Simulation summary

compound & symmetry & system & measured & method & remark & result \\
\hline
CuAgSn$_2$Zn$_2$Mn$_2$Se$_8$ & C2 & - & - & DFT (r2SCAN) & doubtful: it includes the strain energy of another functional's geometry & energy of mixing ΔE$_{mix}$ (reference states: CuSnZnMnSe$_4$ and AgSnZnMnSe$_4$, both in space group I-4) 0.593 meV/atom \\
Mg$_2$SnSiP$_4$ & I-4 & - & - & DFT (PBEsol) & - & E$_f$ -0.4 eV atom⁻¹ \\
Y$_5$Bi$_4$Se(100) surface & I4/m & 9.7 Å thin film & - & r²SCAN+D3(BJ)-ATM+SOC & doubtful: it includes the strain energy of another functional's geometry & surface energy γ 0.9 J/m2 \\
Sr$_3$Al$_2$O$_6$ & I4/mmm & S-for-O substitution (SO) (next to 2 Al), 1 in every 24 substituted & undoped Sr3Al2O6 (Pa-3): band gap 6.3 eV & HSEsol & - & calculated largest gap near E$_F$ 2.782 eV; calculated occupied-unoccupied gap 2.782 eV \\
La4FeRuRh2Ge8 & Cm & - & - & LAK & - & N(E) within ~0.4 eV of E$_F$ 0.378 states/eV per atom \\
Mn$_2$SCl$_2$ & C2/m & - & - & r²SCAN+rVV10 & - & lattice parameter a 6.307 Å; cell length b 3.652 Å; unit cell dimension c 8.794 Å \\
Y$_2$CS(11-20) surface & P6$_3$/mmc & 5.5 Å thin film & - & DFT (PBEsol) & - & conduction band minimum below the vacuum level 3.0 eV \\
Sr$_2$Mg$_5$Si$_3$ & P4mm & neutral H interstitial ($\mathrm{H_{i}}$), 30-atom supercell, referenced to the pure elements & - & TM & doubtful: it includes the strain energy of another functional's geometry & formation enthalpy -0.3 eV \\
NiAl$_3$ & Pmmm & Zn-for-Al substitution (ZnAl) (next to 10 Al and 2 Ni), 1 in every 24 substituted & - & DFT (r2SCAN) & - & energy of substitution 0.0 eV \\
CeRu2P2 & I4/mmm & (100) surface, 6.0 Å film & - & DFT (PBEsol) & doubtful: the cell's symmetry or starting geometry may have kept it from a lower structure & surface energy γ 2.1 J/m2 \\
Co$_7$ReFe$_8$ & Fd-3m & dopants on mutually distant sites & - & r²SCAN+rVV10 & - & N(E) within ~0.4 eV of E$_F$ 0.463 states/eV per atom; spin polarization near the Fermi level -26.84 %; net spin magnetization integrated over the cell 73.53 μ_B; maximum spin magnetic moment on a single atom 3.144 μ_B \\
Cu$_2$MoO$_5$ & C2/m & - & - & PBEsol+DMFT & - & largest lasting magnetic moment of any d shell in the paramagnetic regime 0.890 μ_B; largest instantaneous d-shell magnetic moment 0.962 μ_B \\
LiZrPtGa & F-43m & neutral Zr vacancy (VZr), 32-atom supercell, referenced to the pure elements & - & DFT (r2SCAN) & - & formation enthalpy 2.0 eV \\
YTiGe(100) surface & I4/mmm & 4.0 Å thin film & - & HSE12 & - & valence band maximum below the vacuum level 3.5 eV \\
Cd7Se2Te5 & R3m & Zn substituting for Cd (site 4 of 7), 1 in 21 & - & DFT (r2SCAN) & - & energy of substitution 0.2 eV \\
CaZn$_2$AlSn & F222 & - & - & DFT (PBEsol) & doubtful: it relaxed to a cell whose proportions differ from the given one's by over 8% & cell volume per atom 20 Å3/atom \\